DFT results

formula	symmetry	case	method	Q_Bader(Sr), q = +3 [e]	Q_Bader(Sr), q = -1 [e]
alpha-Ga2O3	R-3c	Sr on Ga's site	r2SCAN	1.60	1.55